Simulation summary

H-terminated Ge(110) with one H per top-layer Ge atom, etch step (*Ge)GeF3 + HF(g) + NH3(g) → *GeH + GeF4(g) + NH3(g) (HF breaking the last Ge-Ge back bond, with NH3 as the proton's relay; once the site has reacted with 2 HF), 1.36 nm^2 surface supercell | r²SCAN+rVV10 (remark: the saddle covers only a later part of the step) | Ge-F distance at the transition state (a bond that the reaction forms): 1.70 Å | N-H distance at the transition state (a bond that the reaction forms): 1.02 Å | Ge-H distance at the transition state (a bond that the reaction forms): 1.77 Å | F-H distance at the transition state (a bond that the reaction breaks): 2.47 Å | N-H distance at the transition state (a bond that the reaction breaks): 1.41 Å | Ge-Ge distance at the transition state (a bond that the reaction breaks): 6.32 Å
tetragonal rutile stannic oxide, Mg dopant on a Sn site, charge +1, spin 3/2, about Cs symmetry, nucleus: Sn with 6 O at 2.01 to 2.16 Å, 2.16 Å from the atom with the most spin, mean of 2 alike | HSE06 (remark: a lower, rearranged state exists; the ground state is unsure) | net spin on the atom (in its Voronoi cell): -0.006 electrons | net s spin on the atom (in its PAW sphere): -0.004 electrons | net p spin on the atom (in its PAW sphere): -0.007 electrons | net d spin on the atom (in its PAW sphere): -0.002 electrons | net f spin on the atom (in its PAW sphere): 0.001 electrons
CrCl2⁺ + Cl + 2e⁻ channel in electron ionization of gaseous CrCl3 | CCSD(T)//ωB97X-D3(BJ) (remark: not checked against measurements; some of this molecule's thresholds have a large triples correction) | thermochemical threshold energy at 0 K: 12.58 eV
clean W(110), surface W atom (bonded to H and 10 W; level with the adsorbate-free surface's top heavy atom; one of 6 alike) beside reacted GeH4 (split into GeH (on W) and 3 × H (on W)), adsorbate coverage of 0.88 per nm² | RPBE ΔSCF on r²SCAN+rVV10 geometries (remark: its lab check passed, but had no case like this; other products may be lower) | core-level W 4f7/2 binding energy (from the Fermi level, calibrated to one measured line): 31.20 eV | core-level W 4f7/2 binding-energy shift (relative to the substrate's own line): -0.19 eV